GGA-PBEsol predicts that orthorhombic Hg3BeTe2S2 (Amm2, no. 38) has an E_f of -0.18 eV atom⁻¹.